r²SCAN predicts that YNiCu [Pmma] has a shear modulus of elasticity of 23.3 GPa, a Young's modulus of 64.8 GPa, a Poisson's coefficient ν of 0.39, a ρ of 6.62 g cm⁻³, an inverse volume compressibility of 92.7 GPa and a Ranganathan–Ostoja-Starzewski anisotropy index of 0.54.
r²SCAN gives silicon diphosphate (SiP2O7) [P2_1/c] a shear modulus of elasticity of 123 GPa, a Young's modulus of 302 GPa, a Poisson's coefficient ν of 0.23, a ρ of 3.56 g cm⁻³, an inverse volume compressibility of 185 GPa and a Ranganathan–Ostoja-Starzewski anisotropy index of 0.21. As measured, SiP2O7 (P21/c) has a density of 3.046 g/cm³ (AIII, monoclinic, single crystal, X-ray density, X-ray diffraction).
r²SCAN gives Pd6AgSb [P4/mmm] a shear modulus of elasticity of 28.7 GPa, a Young's modulus of 81.2 GPa, a Poisson's coefficient ν of 0.42, a ρ of 11.4 g cm⁻³, an inverse volume compressibility of 161 GPa and a Ranganathan–Ostoja-Starzewski anisotropy index of 8.2.
r²SCAN predicts that Co4Ca3Si4 [I-43m] has a shear modulus of elasticity of 62.5 GPa, a Young's modulus of 158 GPa, a Poisson's coefficient ν of 0.27, a ρ of 4.37 g cm⁻³, an inverse volume compressibility of 113 GPa and a Ranganathan–Ostoja-Starzewski anisotropy index of 0.03.
r²SCAN predicts that Al8Pt3Ca3 [C2/m] has a shear modulus of elasticity of 46.0 GPa, a Young's modulus of 119 GPa, a Poisson's coefficient ν of 0.29, a ρ of 5.88 g cm⁻³, an inverse volume compressibility of 92.9 GPa and a Ranganathan–Ostoja-Starzewski anisotropy index of 0.71.
r²SCAN gives Pt2NiY3 [P2_1/m] a shear modulus of elasticity of 29.5 GPa, a Young's modulus of 80.4 GPa, a Poisson's coefficient ν of 0.36, a ρ of 9.21 g cm⁻³, an inverse volume compressibility of 97.4 GPa and a Ranganathan–Ostoja-Starzewski anisotropy index of 0.85.
r²SCAN gives AlZrIr2 [I4/mmm] a shear modulus of elasticity of 103 GPa, a Young's modulus of 268 GPa, a Poisson's coefficient ν of 0.30, a ρ of 13.2 g cm⁻³, an inverse volume compressibility of 227 GPa and a Ranganathan–Ostoja-Starzewski anisotropy index of 0.51.
r²SCAN predicts that MoIn2Ba3O9 [Immm] has a shear modulus of elasticity of 75.7 GPa, a Young's modulus of 192 GPa, a Poisson's coefficient ν of 0.27, a ρ of 6.76 g cm⁻³, an inverse volume compressibility of 140 GPa and a Ranganathan–Ostoja-Starzewski anisotropy index of 0.00.
r2SCAN+U+rVV10 predicts that Na2Co2(C2O4)3·2H2O [P2_1/c] has a shear modulus of elasticity of 14.5 GPa, a Young's modulus of 38.2 GPa, a Poisson's coefficient ν of 0.32, a ρ of 2.53 g cm⁻³, an inverse volume compressibility of 27.5 GPa and a Ranganathan–Ostoja-Starzewski anisotropy index of 1.9.
r²SCAN gives ZnAu2Ag [P4/mmm] a shear modulus of elasticity of 23.2 GPa, a Young's modulus of 65.6 GPa, a Poisson's coefficient ν of 0.42, a ρ of 14.3 g cm⁻³, an inverse volume compressibility of 129 GPa and a Ranganathan–Ostoja-Starzewski anisotropy index of 4.1.
r²SCAN gives wurtz-kesterite SnZnLi2Se4 a shear modulus of elasticity of 16.3 GPa, a Young's modulus of 42.4 GPa, a Poisson's coefficient ν of 0.30, a ρ of 4.28 g cm⁻³, an inverse volume compressibility of 34.8 GPa and a Ranganathan–Ostoja-Starzewski anisotropy index of 0.22. In experiments on SnZnLi2Se4 (Pc), the density is 4.362 g/cm³ (monoclinic, calculated from X-ray cell).
r²SCAN gives γ-brass Zn8Ag5 a shear modulus of elasticity of 53.3 GPa, a Young's modulus of 136 GPa, a Poisson's coefficient ν of 0.28, a ρ of 8.80 g cm⁻³, an inverse volume compressibility of 103 GPa and a Ranganathan–Ostoja-Starzewski anisotropy index of 0.01.